Calculated properties

1. lone Ni adatom at a step of Mo(110) whose edge runs along a close-packed row: transition-state theory on RPBE with r²SCAN+rVV10's prefactor (remark: the same calculation in r2SCAN+rVV10 missed its lab check on barriers; the prefactor is assumed, and may be tenfold off) step-down rate per path via exchange with a step-edge atom at 25 °C 0.00012 s⁻¹, step-down rate per path via exchange with a step-edge atom at 100 °C 0.21 s⁻¹, step-down rate per path via exchange with a step-edge atom at 250 °C 990 s⁻¹, step-down rate per path via exchange with a step-edge atom at 400 °C 110000 s⁻¹
2. amorphous indium gallium zinc oxide with an atomic ratio of In:Ga:Zn = 3:1:1, In atom (bonded to 5 O; to 6 O without the defect; 3.75 Å from the defect) at an O vacancy holding two H (charge 0; as two H on metals; the missing O was bonded to 3 In and 1 Ga; nearest metals Ga at 1.8 Å, In at 2.3 Å, In at 2.7 Å, In at 2.7 Å and In at 3.4 Å): DFT-r2SCAN (remark: such values missed their lab check, which had only other elements; a learned potential made the glass) quadrupole coupling constant C_Q of ¹¹⁵In 209 MHz, η (EFG) 0.82
3. amorphous SiO2 with 4.1 OH/nm², RuO4 adsorbed on a full inhibitor layer of 1,3-dimethylimidazol-2-ylidene (bound by IMe + H* → C5H9N2*; 0.7 per nm²), 1.45 nm² of surface per supercell: HSE06-D3(BJ)//r²SCAN+rVV10 (remark: not checked against measurements; one patch of a glass that a learned potential made; the slab has a lower form) molecular adsorption energy, E(surface + molecule) − E(surface) − E(molecule) -0.62 eV
4. bare MgO(100), ligand transfer O* + CCl4 → O-CCl3* + Cl*, which hands Cl to a top Mg atom (originally bonded to 5 O), 1.41 nm² cell: r²SCAN+rVV10 (remark: the ligand ends on another atom) ZPE(product) − ZPE(separated reactants) 0.04 eV
5. solid Ga2O3 (C2/m), etch reaction 1/2 Ga2O3(s) + 3 HCl(g) + 2 NH3(g) → GaCl3(NH3)2(g) + 1.5 H2O(g): ωB97M-V//r²SCAN+rVV10 (remark: only r2SCAN+rVV10 has a lab check's verdict) overall reaction energy, normalised to the number of atoms removed -2.06 eV
6. alpha-alumina (R-3c, #167), point defect P_Al, μ_i = μ_i(pure element) for every species: r²SCAN with HSE06 band edges (remark: not checked against measurements) energy of defect formation with the Fermi level at the gap centre 6.51 eV, most stable charge state with the Fermi level at midgap 2 e
7. ThCr2Si2-type As2BaRu2 (I4/mmm, #139), cell and coordinates from the r²SCAN meta-GGA: DFT-HSE06 mean Fermi velocity v_F 5.73 ×10⁵ m/s
8. SiCl2 on clean NiAl(110), non-dissociative adsorption, θ = 1.08 nm⁻²: r²SCAN+rVV10 (remark: this method missed its lab check) binding energy to the surface (negative if bound) -2.72 eV
9. β-Si3N4 (P63/m), O on N's site next to P on Si's site, in its lowest form at each charge: DD-r²SCAN (remark: not checked against measurements) lowest principal elastic dipole moment at charge -2 and E_F = E_v (positive sign: defect expands the lattice) 4.9 eV, middle eigenvalue of the elastic dipole tensor, charge state -2, E_F at the valence band maximum (positive for lattice expansion) 8.3 eV, highest principal component of the elastic dipole tensor, P_max (charge state -2, Fermi level at the valence band maximum, positive for expansion of the host) 13.3 eV
10. gas-phase dissociative ionization e⁻ + BMe2(OtBu) → BMe(OtBu)⁺ + CH3 + 2 e⁻: PBE0-D3(BJ)//ωB97X-D3(BJ) (remark: not checked against measurements) thermochemical onset at 0 K 9.45 eV
11. the reaction Ru(C2H5)* → Ru(C2H4)* + H* on Ru(10-15): harmonic transition-state theory on optB88-vdW//rev-vdW-DF2 (remark: the same calculation in rev-vdW-DF2 missed its lab check on barriers; the barrier may be too low, as DFT didn't follow the whole path) log10 k_fwd (s⁻¹) at 200 °C 12.0, log10 k_fwd (s⁻¹) at 300 °C 12.3, log10 k_fwd (s⁻¹) at 400 °C 12.5, log10 of the reverse rate constant in s⁻¹ at 300 °C, per site at unit coverages 7.9
12. the reaction CH3CH2OH* + Br* → CH3CH2O* + HBr* on W(110): optB88-vdW//rev-vdW-DF2 (remark: the same calculation in rev-vdW-DF2 missed its lab check) activation energy E_a (reference: reactants adsorbed separately) 1.24 eV
13. amorphous organosilicate dielectric (SiCOH) averaging 0.67 methyl groups per silicon atom (simulated as Si27C18O45H54), reaction Si-O + HBr → Si-Br + H-O of one molecule with one Si-O bond, site selected for a low-energy activated complex, Si–O distance 1.63 Å, first shell of 3 O and 1 C for the attacked Si and 2 Si for the leaving O, Si–O–Si = 140°: rev-vdW-DF2 on r²SCAN+rVV10 geometries (remark: the same calculation in r2SCAN+rVV10 missed its lab check on reaction energies; the glass is a bond-switching model) energy of the product minus that of the free molecule plus the empty glass -0.15 eV
14. an antiparallel bilayer of boron phosphide on WS2 in AbA Cb stacking, sites lettered from the bottom, anions in capitals, strained to a common lattice: r²SCAN+rVV10 (remark: not checked against measurements) calculated E_gap 1.06 eV
15. the aqueous reaction SiF(NH2)2(N(SiH3)2) + H2O → SiF(OH)(NH2)2 + SiH3(NHSiH3), undissociated molecules at 1 mol/L in pure water, no explicit solvent: LC-ωPBE-D3(BJ)/SMD//B3LYP-D4 (remark: checked against only a few measurements) Δ_rG(25 °C) -33.9 kJ/mol
16. Sn_Si in RhSi(011) (MnP type, Si termination, depth 1.4 Å), cell edges b₀ < a₀ < c₀, Sn sits off the site in the optimized structure: rev-vdW-DF2 (remark: this method missed its lab check on pure metals) E_sub (Sn replacing Si, solid α-Sn and solid Si references) 1.38 eV, E_seg (vs. equivalent site 4.2 Å deep, negative when this site is preferred) -0.15 eV